Calculated properties

We ran HSE on CoCuP2O7 [No. 5] (P = 8 GPa) and found that its maximum spin magnetic moment on a single atom is 2.725 μB.

We ran r²SCAN on Ba3CoV2O9 [P-3m1] and found that its maximum spin magnetic moment on a single atom is 2.677 μB, its density of states within about 0.4 eV of the Fermi energy is 0.177 states/eV per atom and its degree of spin polarisation around E_F is -99.66 %.

When ErKO2 [No. 166] (uniaxially strained by +1.6% along [0001]) is calculated with r²SCAN, the maximum spin magnetic moment on a single atom is 2.923 μB.

We ran r²SCAN on U3O8 [No. 65] (initialized in the C222 phase) and found that its maximum spin magnetic moment on a single atom is 0.834 μB and its relative energy vs. the Cmmm polymorph is 0.00 meV atom⁻¹.